Relaxed structures from a DFT study of Nb on Si's site at the perfect 60° dislocation in Si (Fd-3m)

They can include metastable forms and reference structures, such as a clean host or a free molecule. Learned potentials proposed many of the starting structures, and made any amorphous part.

The defect in the dipole's cell (NbSi575, net moment 1.4 μB), relaxed in r2SCAN:
576
Lattice="18.2425 -18.9558 -1.0481 21.6862 18.9558 0.6063 0 0 15.3992" pbc="T T T"
Si 23.816 -0.4 -0.186
Si 25.949 0.465 -0.194
Si 17.622 -2.761 -0.063
Si 19.825 -16.2 0.01
Si 22.109 -15.402 0.022
Si 20.046 -6.724 0.049
Si 22.256 -5.927 0.047
Si 15.472 -3.597 0.004
Si 22.077 -3.561 -0.026
Si 24.275 -2.744 -0.006
Si 15.478 -15.434 0.062
Si 15.634 -13.083 0.134
Si 22.274 -13.033 0.071
Si 17.84 -12.252 0.087
Si 24.548 -12.27 0.111
Si 17.888 -9.892 0.106
Si 24.595 -9.875 0.107
Si 20.099 -9.088 0.081
Si 13.498 -6.834 0.144
Si 26.844 -6.648 0.118
Si 15.64 -5.95 0.084
Si 29.102 -3.317 0.132
Si 11.298 -3.178 0.139
Si 13.539 -9.152 0.173
Si 26.852 -9.074 0.165
Si 29.103 -5.769 0.181
Si 11.339 -9.882 0.342
Si 31.557 -2.64 0.342
Si 10.893 -0.93 0.328
Si 32.234 -0.327 0.443
Si 9.128 -6.141 0.479
Si 38.807 -0.423 0.516
Si 34.508 0.396 0.514
Si 6.914 -6.784 0.603
Si 9.145 -3.856 0.587
Si 34.945 2.731 0.726
Si 4.996 -2.745 0.755
Si 30.792 3.841 0.89
Si 33.022 6.769 0.878
Si 5.438 -0.41 0.968
Si 7.711 0.312 1.037
Si 1.153 0.412 0.975
Si 30.807 6.125 1.002
Si 29.049 0.903 1.138
Si 8.401 2.62 1.133
Si 28.597 9.866 1.139
Si 28.639 3.152 1.333
Si 10.842 3.29 1.342
Si 10.841 5.742 1.297
Si 26.438 6.815 1.335
Si 13.093 9.041 1.325
Si 26.398 9.134 1.307
Si 24.304 13.068 1.349
Si 17.674 5.912 1.434
Si 24.29 5.944 1.398
Si 13.098 6.622 1.367
Si 19.886 6.71 1.432
Si 19.835 9.074 1.402
Si 15.345 9.859 1.378
Si 22.045 9.881 1.376
Si 22.097 12.241 1.396
Si 15.393 12.256 1.372
Si 17.67 13.019 1.417
Si 24.464 15.42 1.42
Si 15.62 2.724 1.495
Si 22.305 2.748 1.543
Si 17.828 3.547 1.515
Si 24.453 3.593 1.479
Si 17.868 15.387 1.48
Si 20.142 16.187 1.485
Si 13.972 -0.456 1.672
Si 20.534 -0.412 1.725
Si 27.182 -0.298 1.741
Si 16.111 0.388 1.661
Si 22.712 0.406 1.731
Si 18.755 -15.4 1.944
Si 18.742 -3.569 1.882
Si 25.54 -3.499 1.935
Si 14.37 -2.806 1.922
Si 20.923 -2.761 1.874
Si 16.519 -16.238 1.968
Si 18.928 -13.039 2.002
Si 21.167 -12.238 1.996
Si 21.22 -9.87 2.005
Si 16.793 -9.099 2.035
Si 23.458 -9.08 2.022
Si 16.735 -6.745 2.011
Si 23.42 -6.699 1.984
Si 18.92 -5.93 1.966
Si 25.656 -5.884 2.02
Si 12.36 -3.908 2.044
Si 27.791 -2.615 1.992
Si 14.573 -12.264 2.066
Si 14.609 -9.927 2.095
Si 27.975 -9.92 2.111
Si 30.228 -6.621 2.136
Si 12.434 -6.19 2.12
Si 32.52 -5.882 2.245
Si 10.235 -9.163 2.304
Si 32.643 -3.494 2.283
Si 34.995 -2.764 2.349
Si 31.17 0.705 2.263
Si 10.229 -6.864 2.366
Si 35.503 -0.431 2.438
Si 8.129 -2.95 2.546
Si 37.772 0.38 2.455
Si 5.867 -5.963 2.551
Si 5.944 -3.637 2.649
Si 33.951 3.611 2.667
Si 10.847 -0.897 2.773
Si 31.747 2.931 2.758
Si 34.053 5.941 2.775
Si 2.197 -0.396 2.901
Si 4.483 0.407 2.937
Si 8.57 -0.668 2.957
Si 4.955 2.744 2.995
Si 29.715 6.827 2.975
Si 29.696 9.129 3.037
Si 7.301 3.467 3.06
Si 7.421 5.858 3.093
Si 27.55 6.043 3.242
Si 9.71 6.601 3.198
Si 11.966 9.9 3.223
Si 25.309 9.935 3.225
Si 12.149 2.624 3.322
Si 14.288 5.87 3.311
Si 16.52 6.69 3.347
Si 23.185 6.737 3.318
Si 16.482 9.071 3.312
Si 23.134 9.089 3.294
Si 18.721 9.858 3.328
Si 18.776 12.227 3.339
Si 25.347 12.261 3.259
Si 21.017 13.029 3.333
Si 25.557 2.796 3.414
Si 14.397 3.49 3.387
Si 21.171 3.559 3.446
Si 27.649 3.717 3.366
Si 21.003 5.918 3.363
Si 21.207 15.389 3.398
Si 23.446 16.22 3.376
Si 12.689 0.307 3.502
Si 18.987 2.748 3.461
Si 17.216 -0.424 3.626
Si 19.378 0.401 3.619
Si 23.925 -0.391 3.677
Si 26.096 0.485 3.673
Si 15.476 -3.603 3.849
Si 22.106 -3.553 3.811
Si 17.62 -2.768 3.791
Si 24.326 -2.74 3.833
Si 19.822 -16.197 3.859
Si 15.462 -15.434 3.899
Si 22.104 -15.394 3.87
Si 22.272 -13.028 3.919
Si 17.838 -12.253 3.934
Si 20.101 -9.086 3.929
Si 20.05 -6.719 3.895
Si 15.638 -5.957 3.94
Si 22.263 -5.922 3.896
Si 11.22 -2.997 3.853
Si 15.628 -13.079 3.972
Si 24.546 -12.265 3.958
Si 17.888 -9.892 3.954
Si 24.594 -9.872 3.956
Si 26.85 -9.073 4.016
Si 13.51 -6.874 4.048
Si 26.839 -6.648 3.971
Si 29.093 -5.763 4.035
Si 29.076 -3.312 3.977
Si 13.541 -9.185 4.052
Si 11.335 -9.907 4.197
Si 31.507 -2.646 4.193
Si 32.057 -0.308 4.209
Si 9.138 -6.095 4.317
Si 34.402 0.405 4.326
Si 6.924 -6.757 4.446
Si 9.137 -3.798 4.413
Si 38.808 -0.43 4.367
Si 5.026 -2.746 4.622
Si 34.919 2.73 4.559
Si 33.012 6.741 4.735
Si 1.136 0.418 4.817
Si 30.799 3.78 4.766
Si 5.543 -0.421 4.858
Si 30.798 6.078 4.863
Si 7.884 0.291 4.974
Si 8.435 2.627 4.993
Si 28.6 9.891 4.983
Si 26.426 6.856 5.13
Si 26.394 9.166 5.128
Si 10.858 3.3 5.2
Si 10.848 5.75 5.151
Si 24.291 5.952 5.235
Si 13.099 6.636 5.213
Si 13.088 9.061 5.169
Si 15.344 9.861 5.228
Si 22.048 9.879 5.229
Si 22.101 12.239 5.249
Si 15.39 12.255 5.228
Si 24.312 13.063 5.21
Si 15.612 2.72 5.342
Si 28.715 2.976 5.324
Si 24.441 3.602 5.316
Si 17.672 5.907 5.286
Si 19.886 6.706 5.285
Si 19.837 9.071 5.254
Si 17.665 13.016 5.265
Si 17.838 15.383 5.317
Si 24.488 15.418 5.283
Si 20.123 16.184 5.325
Si 22.297 2.754 5.381
Si 17.825 3.54 5.366
Si 13.841 -0.502 5.496
Si 20.542 -0.413 5.55
Si 16.009 0.374 5.496
Si 22.706 0.409 5.541
Si 18.747 -3.573 5.725
Si 20.926 -2.762 5.706
Si 27.241 -0.319 5.673
Si 16.503 -16.234 5.811
Si 18.747 -15.403 5.793
Si 21.164 -12.241 5.847
Si 23.417 -6.703 5.836
Si 18.928 -5.931 5.816
Si 12.288 -3.74 5.809
Si 25.536 -3.506 5.795
Si 14.373 -2.81 5.761
Si 18.924 -13.042 5.852
Si 14.59 -12.278 5.921
Si 21.217 -9.872 5.856
Si 16.799 -9.097 5.886
Si 23.456 -9.084 5.873
Si 16.744 -6.742 5.86
Si 12.386 -6.064 5.936
Si 25.652 -5.89 5.878
Si 27.79 -2.641 5.855
Si 14.627 -9.952 5.954
Si 27.975 -9.914 5.963
Si 30.223 -6.608 5.997
Si 10.239 -9.145 6.144
Si 32.516 -5.87 6.097
Si 32.634 -3.478 6.137
Si 10.221 -6.843 6.205
Si 34.987 -2.759 6.193
Si 31.368 0.647 6.227
Si 35.461 -0.42 6.251
Si 37.749 0.383 6.286
Si 5.884 -5.958 6.407
Si 8.191 -2.949 6.421
Si 29.089 0.878 6.41
Si 5.989 -3.629 6.514
Si 33.995 3.62 6.531
Si 31.808 2.931 6.633
Si 34.07 5.946 6.63
Si 2.177 -0.393 6.726
Si 4.444 0.418 6.744
Si 4.955 2.749 6.835
Si 29.707 6.848 6.814
Si 8.772 -0.725 6.915
Si 7.301 3.482 6.899
Si 7.42 5.868 6.938
Si 29.7 9.147 6.877
Si 9.709 6.608 7.046
Si 27.574 3.89 7.132
Si 27.502 6.172 7.059
Si 23.141 9.086 7.146
Si 11.965 9.909 7.074
Si 25.327 9.91 7.086
Si 25.365 12.247 7.116
Si 12.152 2.593 7.18
Si 25.543 2.818 7.239
Si 14.394 3.479 7.236
Si 14.284 5.862 7.156
Si 21.013 5.915 7.214
Si 16.516 6.686 7.196
Si 23.197 6.732 7.169
Si 16.479 9.067 7.161
Si 18.718 9.856 7.176
Si 18.771 12.224 7.187
Si 21.011 13.026 7.18
Si 21.198 15.387 7.233
Si 23.431 16.224 7.21
Si 18.994 2.747 7.311
Si 21.18 3.554 7.299
Si 17.218 -0.42 7.443
Si 12.752 0.28 7.424
Si 19.394 0.399 7.449
Si 23.808 -0.399 7.505
Si 25.933 0.483 7.472
Si 22.077 -3.561 7.649
Si 17.622 -2.762 7.634
Si 19.825 -16.2 7.706
Si 22.109 -15.401 7.719
Si 20.046 -6.724 7.748
Si 22.257 -5.926 7.747
Si 15.472 -3.597 7.703
Si 24.275 -2.742 7.666
Si 15.477 -15.434 7.763
Si 15.634 -13.083 7.833
Si 22.275 -13.033 7.77
Si 17.839 -12.252 7.786
Si 24.548 -12.269 7.811
Si 17.888 -9.892 7.805
Si 24.595 -9.874 7.809
Si 20.099 -9.088 7.78
Si 13.499 -6.833 7.843
Si 26.843 -6.646 7.827
Si 15.64 -5.95 7.784
Si 11.298 -3.178 7.841
Si 13.539 -9.151 7.872
Si 26.851 -9.072 7.87
Si 29.095 -5.756 7.905
Si 29.075 -3.298 7.853
Si 11.339 -9.882 8.041
Si 10.893 -0.93 8.03
Si 31.537 -2.64 8.074
Si 9.129 -6.141 8.18
Si 38.806 -0.424 8.207
Si 32.227 -0.33 8.151
Si 34.502 0.395 8.22
Si 6.914 -6.784 8.304
Si 9.145 -3.856 8.289
Si 34.943 2.73 8.427
Si 4.996 -2.745 8.454
Si 30.792 3.841 8.591
Si 33.022 6.769 8.577
Si 5.439 -0.41 8.666
Si 7.712 0.311 8.736
Si 1.152 0.412 8.669
Si 30.808 6.125 8.701
Si 8.401 2.62 8.832
Si 28.597 9.866 8.839
Si 29.036 0.904 8.859
Si 28.64 3.154 9.036
Si 10.842 3.29 9.04
Si 10.841 5.742 8.995
Si 26.437 6.816 9.036
Si 13.092 9.044 9.009
Si 26.397 9.135 9.008
Si 24.304 13.068 9.047
Si 17.675 5.912 9.133
Si 24.292 5.94 9.096
Si 13.098 6.624 9.055
Si 19.887 6.709 9.131
Si 19.835 9.073 9.101
Si 15.343 9.862 9.074
Si 22.047 9.879 9.075
Si 22.097 12.239 9.095
Si 15.387 12.259 9.08
Si 17.666 13.019 9.111
Si 24.465 15.419 9.118
Si 15.622 2.723 9.194
Si 22.306 2.749 9.241
Si 17.83 3.546 9.214
Si 24.456 3.589 9.174
Si 17.858 15.388 9.153
Si 20.136 16.187 9.167
Si 13.975 -0.456 9.372
Si 20.533 -0.412 9.422
Si 27.121 -0.255 9.401
Si 16.114 0.387 9.36
Si 22.709 0.406 9.427
Si 18.759 -15.4 9.642
Si 18.748 -3.568 9.576
Si 25.492 -3.494 9.608
Si 14.374 -2.806 9.622
Si 20.931 -2.761 9.563
Si 27.67 -2.538 9.634
Si 16.525 -16.237 9.665
Si 18.929 -13.039 9.7
Si 21.167 -12.239 9.695
Si 21.219 -9.871 9.704
Si 16.794 -9.099 9.735
Si 23.455 -9.081 9.723
Si 16.737 -6.745 9.71
Si 23.422 -6.699 9.684
Si 18.921 -5.929 9.665
Si 25.654 -5.882 9.727
Si 12.362 -3.908 9.745
Si 14.573 -12.264 9.765
Si 14.61 -9.927 9.794
Si 27.976 -9.924 9.812
Si 30.23 -6.65 9.846
Si 12.435 -6.19 9.82
Si 10.236 -9.163 10.004
Si 32.517 -5.876 9.952
Si 32.686 -3.487 9.994
Si 35.021 -2.766 10.032
Si 31.172 0.697 9.981
Si 10.23 -6.864 10.066
Si 35.52 -0.43 10.134
Si 37.782 0.381 10.149
Si 8.128 -2.949 10.247
Si 5.866 -5.963 10.251
Si 5.942 -3.637 10.349
Si 33.951 3.611 10.368
Si 10.848 -0.897 10.474
Si 31.745 2.928 10.458
Si 34.053 5.941 10.474
Si 2.194 -0.397 10.597
Si 4.481 0.405 10.634
Si 8.57 -0.668 10.657
Si 4.954 2.742 10.693
Si 29.714 6.826 10.675
Si 29.697 9.128 10.736
Si 7.3 3.465 10.758
Si 7.42 5.855 10.792
Si 27.548 6.044 10.943
Si 9.709 6.599 10.897
Si 11.974 9.884 10.909
Si 25.308 9.935 10.926
Si 12.149 2.625 11.021
Si 14.286 5.873 11.005
Si 16.52 6.691 11.045
Si 23.188 6.731 11.019
Si 16.481 9.071 11.01
Si 23.134 9.085 10.995
Si 18.72 9.859 11.025
Si 18.774 12.229 11.035
Si 25.346 12.261 10.96
Si 21.015 13.029 11.03
Si 25.551 2.799 11.117
Si 14.397 3.492 11.083
Si 21.174 3.558 11.146
Si 27.645 3.719 11.067
Si 21.004 5.917 11.063
Si 21.199 15.391 11.088
Si 23.44 16.22 11.07
Si 12.691 0.307 11.201
Si 18.99 2.747 11.161
Si 17.219 -0.424 11.328
Si 19.383 0.4 11.32
Si 23.914 -0.388 11.376
Si 26.079 0.493 11.373
Si 15.483 -3.602 11.548
Si 22.097 -3.551 11.511
Si 17.63 -2.767 11.491
Si 24.308 -2.738 11.528
Si 19.821 -16.199 11.558
Si 15.479 -15.42 11.598
Si 22.101 -15.399 11.569
Si 22.267 -13.035 11.619
Si 17.844 -12.248 11.634
Si 20.102 -9.084 11.628
Si 20.051 -6.718 11.595
Si 15.64 -5.957 11.639
Si 22.264 -5.92 11.595
Si 11.221 -2.997 11.553
Si 15.636 -13.07 11.671
Si 24.538 -12.277 11.657
Si 17.891 -9.888 11.653
Si 24.584 -9.889 11.655
Si 26.832 -9.094 11.715
Si 13.512 -6.874 11.748
Si 26.836 -6.681 11.671
Si 29.091 -5.839 11.75
Nb 29.126 -3.259 11.661
Si 13.542 -9.184 11.751
Si 11.336 -9.908 11.897
Si 31.658 -2.588 11.929
Si 32.153 -0.277 11.914
Si 9.137 -6.096 12.017
Si 34.453 0.441 12.027
Si 6.923 -6.757 12.145
Si 9.137 -3.798 12.113
Si 38.812 -0.43 12.065
Si 5.02 -2.746 12.321
Si 34.945 2.754 12.26
Si 33.012 6.74 12.435
Si 1.137 0.416 12.516
Si 30.798 3.78 12.466
Si 5.539 -0.421 12.557
Si 30.798 6.077 12.563
Si 7.881 0.291 12.674
Si 8.434 2.627 12.692
Si 28.599 9.891 12.683
Si 10.848 5.748 12.85
Si 26.424 6.856 12.831
Si 26.394 9.167 12.828
Si 10.857 3.298 12.899
Si 24.292 5.947 12.94
Si 13.1 6.633 12.911
Si 13.09 9.055 12.866
Si 15.344 9.859 12.927
Si 22.047 9.879 12.927
Si 22.099 12.241 12.947
Si 15.394 12.252 12.926
Si 24.309 13.064 12.909
Si 15.611 2.723 13.042
Si 28.715 2.97 13.02
Si 24.444 3.594 13.027
Si 17.671 5.908 12.985
Si 19.885 6.707 12.985
Si 19.834 9.073 12.953
Si 17.667 13.015 12.964
Si 17.849 15.382 13.013
Si 24.479 15.419 12.982
Si 20.127 16.184 13.022
Si 22.297 2.754 13.085
Si 17.826 3.54 13.065
Si 13.842 -0.502 13.195
Si 16.009 0.376 13.196
Si 22.709 0.41 13.246
Si 20.545 -0.413 13.256
Si 18.752 -3.571 13.43
Si 20.933 -2.761 13.416
Si 27.218 -0.311 13.381
Si 16.51 -16.232 13.511
Si 18.751 -15.403 13.494
Si 21.164 -12.243 13.547
Si 23.415 -6.707 13.536
Si 18.929 -5.93 13.516
Si 12.29 -3.74 13.507
Si 25.48 -3.513 13.511
Si 14.376 -2.81 13.46
Si 18.925 -13.042 13.552
Si 14.592 -12.276 13.621
Si 21.215 -9.874 13.556
Si 16.8 -9.096 13.586
Si 23.452 -9.088 13.571
Si 16.745 -6.741 13.56
Si 12.387 -6.064 13.636
Si 25.649 -5.897 13.57
Si 27.684 -2.627 13.619
Si 14.628 -9.95 13.654
Si 27.977 -9.92 13.66
Si 30.239 -6.654 13.692
Si 10.239 -9.146 13.843
Si 32.523 -5.87 13.793
Si 32.719 -3.476 13.844
Si 10.221 -6.844 13.905
Si 35.037 -2.761 13.913
Si 31.382 0.65 13.915
Si 35.484 -0.417 13.953
Si 37.763 0.385 13.989
Si 5.883 -5.958 14.106
Si 8.188 -2.949 14.12
Si 29.095 0.863 14.087
Si 5.986 -3.628 14.213
Si 33.996 3.623 14.23
Si 31.809 2.932 14.333
Si 34.071 5.948 14.33
Si 2.174 -0.393 14.428
Si 4.441 0.417 14.445
Si 4.953 2.748 14.535
Si 29.706 6.847 14.514
Si 8.77 -0.725 14.614
Si 7.3 3.48 14.6
Si 7.419 5.865 14.638
Si 29.7 9.146 14.576
Si 9.709 6.605 14.746
Si 27.573 3.885 14.829
Si 27.502 6.168 14.757
Si 23.14 9.087 14.846
Si 11.977 9.883 14.787
Si 25.326 9.911 14.786
Si 25.363 12.248 14.815
Si 12.151 2.594 14.88
Si 14.393 3.482 14.937
Si 14.282 5.866 14.859
Si 21.012 5.916 14.915
Si 16.516 6.686 14.896
Si 23.196 6.734 14.87
Si 16.479 9.066 14.86
Si 18.717 9.857 14.877
Si 18.772 12.226 14.887
Si 21.01 13.028 14.88
Si 21.191 15.388 14.939
Si 23.426 16.225 14.914
Si 18.993 2.748 15.012
Si 25.547 2.807 14.96
Si 21.179 3.555 15
Si 17.217 -0.419 15.144
Si 12.752 0.281 15.123
Si 19.394 0.4 15.152
